## K₂Te₃ (potassium tritelluride) (space group Pnma)
r2SCAN+rVV10 shifted to the HSE06 gap results
calculated onset above band gap: 0.54 eV
onset of direct absorption at 10 per μm: 1.94 eV
efficiency of an ideal solar cell 0.5 μm thick by direct absorption: 17.9 %

## AlPTe₄ (space group P4̄2c)
r2SCAN+rVV10 shifted to the HSE06 gap results
calculated onset above band gap: 0.80 eV
onset of direct absorption at 10 per μm: 2.01 eV
direct absorption at 589 nm: 11 per μm
efficiency of an ideal solar cell 0.5 μm thick by direct absorption: 14.8 %

## TlPuS2 (space group P63/mmc)
r2SCAN+rVV10 shifted to the HSE06 gap results
calculated onset above band gap: 0.97 eV
onset of direct absorption at 10 per μm: 2.89 eV
direct absorption at 589 nm: 0.00 per μm
efficiency of an ideal solar cell 0.5 μm thick by direct absorption: 5.5 %

## Li₂CaPuO₆ (space group R3̄)
r2SCAN shifted to the HSE06 gap results
calculated onset above band gap: 0.02 eV
onset of direct absorption at 10 per μm: 2.53 eV
direct absorption at 589 nm: 0.00 per μm
efficiency of an ideal solar cell 0.5 μm thick by direct absorption: 11.7 %

## Cs₃Li₂PuCl₉ (space group P3̄m1)
r2SCAN+rVV10 shifted to the HSE06 gap results
calculated onset above band gap: 0.47 eV
onset of direct absorption at 10 per μm: 4.72 eV
direct absorption at 589 nm: 0.18 per μm
efficiency of an ideal solar cell 0.5 μm thick by direct absorption: 11.8 %

## Li₇CmO₆ (space group P1)
r2SCAN shifted to the HSE06 gap results
calculated onset above band gap: 0.12 eV
onset of direct absorption at 10 per μm: 1.57 eV
direct absorption at 589 nm: 1.7 per μm
efficiency of an ideal solar cell 0.5 μm thick by direct absorption: 27.2 %

## Ca₄Sn₃GeN₈ (space group R3̄m)
r2SCAN shifted to the HSE06 gap results
calculated onset above band gap: 0.14 eV
onset of direct absorption at 10 per μm: 4.10 eV
direct absorption at 589 nm: 0.00 per μm
efficiency of an ideal solar cell 0.5 μm thick by direct absorption: 8.3 %

## RbPt2O3 (space group R-3m)
r2SCAN shifted to the HSE06 gap + spin-orbit coupling results
calculated onset above band gap: 0.49 eV
onset of direct absorption at 10 per μm: 3.65 eV
direct absorption at 589 nm: 0.00 per μm
efficiency of an ideal solar cell 0.5 μm thick by direct absorption: 11.5 %

## NaSrInAs₂ (space group C2/m)
r2SCAN+rVV10 shifted to the HSE06 gap results
calculated onset above band gap: 0.20 eV
onset of direct absorption at 10 per μm: 2.23 eV
direct absorption at 589 nm: 8.4 per μm
efficiency of an ideal solar cell 0.5 μm thick by direct absorption: 24.2 %

## KPtPaTe₃ (space group Cmcm)
r2SCAN+rVV10 shifted to the HSE06 gap results
calculated onset above band gap: 0.23 eV
onset of direct absorption at 10 per μm: 1.68 eV
direct absorption at 589 nm: 28 per μm
efficiency of an ideal solar cell 0.5 μm thick by direct absorption: 25.4 %

## TlHgNpBr₆ (space group P312)
r2SCAN+rVV10 shifted to the HSE06 gap results
calculated onset above band gap: 0.01 eV
onset of direct absorption at 10 per μm: 2.16 eV
direct absorption at 589 nm: 9.3 per μm
efficiency of an ideal solar cell 0.5 μm thick by direct absorption: 25.9 %

## Nb₄Co₅Bi₅ (space group I4̄)
r2SCAN shifted to the HSE06 gap results
calculated onset above band gap: 0.42 eV
onset of direct absorption at 10 per μm: 1.85 eV
direct absorption at 589 nm: 38 per μm
efficiency of an ideal solar cell 0.5 μm thick by direct absorption: 20.4 %

## RbHg(HF2)F4 (space group P-1)
r2SCAN shifted to the HSE06 gap results
calculated onset above band gap: 0.19 eV
onset of direct absorption at 10 per μm: 3.09 eV
direct absorption at 589 nm: 0.00 per μm
efficiency of an ideal solar cell 0.5 μm thick by direct absorption: 6.1 %

## LiPaNS (space group R3̄m)
r2SCAN shifted to the HSE06 gap results
calculated onset above band gap: 0.00 eV
onset of direct absorption at 10 per μm: 0.79 eV
direct absorption at 589 nm: 14 per μm
efficiency of an ideal solar cell 0.5 μm thick by direct absorption: 23.6 %

## C₁₆H₁₂ (space group P2₁/c)
r2SCAN+rVV10 shifted to the HSE06 gap results
calculated onset above band gap: 0.10 eV
onset of direct absorption at 10 per μm: 3.51 eV
direct absorption at 589 nm: 0.00 per μm
efficiency of an ideal solar cell 0.5 μm thick by direct absorption: 1.2 %

## Y₇Cu₃Te₁₂ (space group P1)
r2SCAN+rVV10 shifted to the HSE06 gap results
calculated onset above band gap: 0.92 eV
onset of direct absorption at 10 per μm: 2.13 eV
direct absorption at 589 nm: 8.0 per μm
efficiency of an ideal solar cell 0.5 μm thick by direct absorption: 11.2 %